{"compound": "zinc at the coincidence-lattice interface between Ru(0001) and the N-terminated (000-1) face of wurtzite-structure AlN", "system": "one solute atom per 0.76 nm², matched at 4:3 surface cells, rotated by 30°, AlN strained by 0.5% and 0.5%", "method": "r2SCAN meta-GGA", "remark": "not checked against measurements; an idealized interface, with no sites tried inside the AlN", "minimum segregation energy over all sites, relative to a substitutional site in bulk Ru (negative if bound) [eV]": -0.82}
{"compound": "Cl solute at the Ru(0001)∥BLG coincidence-lattice interface", "system": "substituting on the most open Ru site, one solute atom per 0.82 nm², matched at 13:16 surface cells, rotated by 13.9°, graphene strained by -1% and -1%", "method": "r2SCAN+rVV10", "remark": "not checked against measurements; an idealized interface, with no sites tried inside the graphene", "ΔE_seg (bulk Ru substitutional reference, negative = exothermic segregation) [eV]": -3.10}
{"compound": "Ni segregant at the N-terminated Ru(0001)/TiN(111) coincidence interface", "system": "substituting on the most compressed Ru site, one solute atom per 1.01 nm², matched at 16:13 surface cells, rotated by 13.9°, TiN strained by 0.3% and 0.3%", "method": "r2SCAN meta-GGA", "remark": "not checked against measurements; an idealized interface, with no sites tried inside the TiN", "ΔE_seg (bulk Ru substitutional reference, negative = exothermic segregation) [eV]": -0.31}
{"compound": "Pd at the coincidence interface of Ru(0001) with bcc Ta(110)", "system": "substituting on the most compressed Ru site, one solute atom per 0.76 nm², matched at 6:5 surface cells, rotated by 19.5°, Ta strained by 0.2% and -1.8%", "method": "r2SCAN meta-GGA", "remark": "not checked against measurements; an idealized interface, with no sites tried inside the Ta", "ΔE_seg (bulk Ru substitutional reference, negative = exothermic segregation) [eV]": -0.06}
{"compound": "sulfur at the coincidence-lattice interface between Ru(0001) and the N-terminated (0001) face of WC-type TaN", "system": "one solute atom per 1.01 nm², matched at 16:13 surface cells, rotated by 13.9°, TaN strained by 2.2% and 2.2%", "method": "r2SCAN meta-GGA", "remark": "not checked against measurements; an idealized interface, with no sites tried inside the TaN", "minimum segregation energy over all sites, relative to a substitutional site in bulk Ru (negative if bound) [eV]": -1.98}
{"compound": "Nb impurity at the (10-13) symmetric tilt boundary with [1-210] tilt axis in hexagonal close-packed Ru", "system": "substituting on the most compressed Ru site, one solute atom per 0.67 nm²", "method": "r2SCAN meta-GGA", "remark": "this method missed its lab check", "ΔE_seg (bulk Ru substitutional reference, negative = exothermic segregation) [eV]": 0.11}